When In3GaN4 (R3m) is calculated with GFN1-xTB (tight binding), the shear modulus (Hill average) is 33.87 GPa, the Young's modulus (Hill average) is 89.14 GPa, the elastic constant C11 is 126.5 GPa, the elastic constant C12 is 57.53 GPa, the elastic constant C13 is 54.63 GPa and the elastic constant C33 is 140.1 GPa.

When Al2PBr (R3m) (at the lattice parameters of Ga2PBr) is calculated with PBE+D3(BJ), the shear modulus (Hill average) is 11.13 GPa, the Young's modulus (Hill average) is 28.71 GPa, the elastic constant C11 is 62.65 GPa, the elastic constant C12 is 22.48 GPa and the elastic constant C13 is 7.79 GPa.

We ran Tersoff (force field) on Ge (germanium) (P4_32_12) and found that its shear modulus (Hill average) is 22.03 GPa, its Young's modulus (Hill average) is 54.13 GPa, its energy relative to the diamond structure is 484.7 meV/atom, its Poisson's ratio (Hill average) is 0.229, its Vickers hardness (empirical estimate) is 3.326 GPa and its longitudinal speed of sound in a polycrystal is 3.363 km/s. In experiments on Ge (Fd-3m), the shear modulus is 55 GPa (polycrystal, 298 K), the Young's modulus is 131.1 GPa (298 K) and the Poisson's ratio is 0.28. In experiments on Ge (cubic, Fd-3m), the longitudinal speed of sound is 5.295 km/s (0 K). In experiments on Ge (diamond, Fd-3m), the Knoop hardness is 780 kgf/mm² (300 K).

We ran PET-MAD-S 1.6 (machine-learned potential) on Zn4WO7 (F-43m) and found that its shear modulus (Hill average) is 35.63 GPa, its Young's modulus (Hill average) is 99.24 GPa, its elastic constant C11 is 177.8 GPa, its elastic constant C12 is 142.1 GPa, its elastic constant C44 is 56.44 GPa and its Poisson's ratio (Hill average) is 0.393.

When Pd5CoGeSi2 (Amm2) is calculated with PET-OMat-S (machine-learned potential), the shear modulus (Hill average) is 46.18 GPa, the Young's modulus (Hill average) is 126.3 GPa, the Poisson's ratio (Hill average) is 0.368, the longitudinal speed of sound in a polycrystal is 4.874 km/s, the transverse speed of sound in a polycrystal is 2.228 km/s and the elastic Debye temperature is 308.2 K.

We ran Stillinger-Weber (force field) on Zn5S4Se (R3m) and found that its shear modulus (Hill average) is 27.11 GPa, its Young's modulus (Hill average) is 73.33 GPa, its elastic constant C11 is 117.8 GPa, its elastic constant C12 is 63.86 GPa, its elastic constant C13 is 63.38 GPa and its elastic constant C33 is 130.0 GPa.

We ran MACE-MPA-0 (machine-learned potential) on CaSrRu2O6 (Amm2) and found that its shear modulus (Hill average) is 67.12 GPa, its Young's modulus (Hill average) is 175.3 GPa, its Poisson's ratio (Hill average) is 0.306, its longitudinal speed of sound in a polycrystal is 6.399 km/s, its transverse speed of sound in a polycrystal is 3.382 km/s and its elastic Debye temperature is 490.9 K.

When In4Al2As5Sb (P1) is calculated with PET-OMat-S+D3(BJ) (machine-learned potential), the shear modulus (Hill average) is 25.79 GPa, the Young's modulus (Hill average) is 66.92 GPa, the Poisson's ratio (Hill average) is 0.297, the Vickers hardness (empirical estimate) is 3.894 GPa, the longitudinal speed of sound in a polycrystal is 4.193 km/s and the transverse speed of sound in a polycrystal is 2.252 km/s.

When Mg2HgZnO4 (P4mm) is calculated with SevenNet-l3i5 (machine-learned potential), the shear modulus (Hill average) is 33.25 GPa, the Young's modulus (Hill average) is 90.71 GPa, the elastic constant C11 is 234.6 GPa, the elastic constant C12 is 57.38 GPa, the elastic constant C13 is 81.85 GPa and the elastic constant C33 is 124.2 GPa.

We ran EAM (force field) on FeAg3 (Pm-3m) (remark: not the ground state) and found that its shear modulus (Hill average) is 46.62 GPa, its Young's modulus (Hill average) is 125.1 GPa, its elastic constant C11 is 169.0 GPa, its elastic constant C12 is 113.1 GPa, its elastic constant C44 is 65.69 GPa and its Poisson's ratio (Hill average) is 0.342.

When InScAl2Sb4 (Pmm2) is calculated with PET-OMAD-S (machine-learned potential), the shear modulus (Hill average) is 13.71 GPa and the Young's modulus (Hill average) is 37.46 GPa.

We ran SevenNet-0 (machine-learned potential) on Fe2Pt3CoNi2 (Pmm2) and found that its shear modulus (Hill average) is 49.96 GPa, its Young's modulus (Hill average) is 135.5 GPa, its Poisson's ratio (Hill average) is 0.356, its longitudinal speed of sound in a polycrystal is 4.001 km/s, its transverse speed of sound in a polycrystal is 1.893 km/s and its elastic Debye temperature is 269.7 K.

When Ga4Sb3P (P-43m) is calculated with DFT-r2SCAN, the shear modulus (Hill average) is 38.15 GPa, the Young's modulus (Hill average) is 94.43 GPa, the elastic constant C11 is 97.39 GPa, the elastic constant C12 is 41.31 GPa and the elastic constant C44 is 46.88 GPa.

When BaK2S2 (P-3m1) (on the lattice of BaAg2S2) is calculated with DFT-PBEsol, the shear modulus (Hill average) is 6.51 GPa, the Young's modulus (Hill average) is 19.11 GPa, the elastic constant C11 is 104.6 GPa, the elastic constant C12 is 99.03 GPa and the elastic constant C13 is 101.1 GPa.

We ran MACE-MPA-0 (machine-learned potential) on VZrC2 (P4/mmm) (on the lattice of HfZrC2) and found that its shear modulus (Hill average) is 101.5 GPa, its Young's modulus (Hill average) is 234.0 GPa, its elastic constant C11 is 246.5 GPa, its elastic constant C12 is 31.43 GPa, its elastic constant C13 is 46.01 GPa and its elastic constant C33 is 274.0 GPa.

When Sc3GaAlN5 (I4mm) is calculated with MACE-MPA-0+D3(BJ) (machine-learned potential), the shear modulus (Hill average) is 137.1 GPa, the Young's modulus (Hill average) is 338.2 GPa, the elastic constant C11 is 417.9 GPa, the elastic constant C12 is 79.78 GPa, the elastic constant C13 is 139.1 GPa and the elastic constant C33 is 351.7 GPa.

When NaNbO3 (R3c) is calculated with DFT-r2SCAN, the shear modulus (Hill average) is 52.59 GPa, the Young's modulus (Hill average) is 137.5 GPa, the elastic constant C11 is 219.4 GPa, the elastic constant C12 is 78.41 GPa and the elastic constant C13 is 68.92 GPa.

When matlockite-type lanthanum oxyiodide is calculated with DFT-r2SCAN, the shear modulus (Hill average) is 17.09 GPa, the Young's modulus (Hill average) is 41.02 GPa, the elastic constant C11 is 99.94 GPa, the elastic constant C12 is 21.25 GPa and the elastic constant C13 is 8.42 GPa.

We ran PET-OMat-S (machine-learned potential) on CdHgBe2Te4 (P3m1) and found that its shear modulus (Hill average) is 18.17 GPa, its Young's modulus (Hill average) is 47.65 GPa, its elastic constant C11 is 62.86 GPa, its elastic constant C12 is 27.59 GPa, its elastic constant C13 is 28.17 GPa and its elastic constant C33 is 90.10 GPa.

When InAlPSb (R3m) is calculated with DFT-PBE, the shear modulus (Hill average) is 29.18 GPa, the Young's modulus (Hill average) is 73.96 GPa, the elastic constant C11 is 97.53 GPa, the elastic constant C12 is 33.24 GPa, the elastic constant C13 is 27.29 GPa and the elastic constant C33 is 105.8 GPa.

We ran PET-MAD-S 1.6 (machine-learned potential) on YFe2Si2 (I4/mmm) and found that its shear modulus (Hill average) is 73.91 GPa, its Young's modulus (Hill average) is 187.1 GPa, its elastic constant C11 is 249.7 GPa, its elastic constant C12 is 80.95 GPa, its elastic constant C13 is 88.71 GPa and its elastic constant C33 is 188.6 GPa.

We ran PET-OMat-S (machine-learned potential) on PbSnGe2 (P3m1) and found that its shear modulus (Hill average) is 22.62 GPa, its Young's modulus (Hill average) is 57.22 GPa, its elastic constant C11 is 74.99 GPa, its elastic constant C12 is 24.23 GPa, its elastic constant C13 is 21.83 GPa and its elastic constant C33 is 78.81 GPa.

When HfZrH4 (Imma) is calculated with PET-MAD-S 1.6 (machine-learned potential) (remark: doubtful: it relaxed to a cell whose proportions differ from the given one's by over 8%), the shear modulus (Hill average) is 24.92 GPa, the Young's modulus (Hill average) is 69.29 GPa, the highest zone-centre vibration of the computed cell is 1318 cm⁻¹, the energy relative to the R-3m order is -0.436 meV/atom, the Poisson's ratio (Hill average) is 0.390 and the longitudinal speed of sound in a polycrystal is 4.050 km/s.

When Sr2HfTiO6 (Amm2) is calculated with MACE-MPA-0+D3(BJ) (machine-learned potential), the shear modulus (Hill average) is 86.85 GPa, the Young's modulus (Hill average) is 217.6 GPa, the Poisson's ratio (Hill average) is 0.253, the longitudinal speed of sound in a polycrystal is 6.464 km/s, the transverse speed of sound in a polycrystal is 3.719 km/s and the elastic Debye temperature is 520.8 K.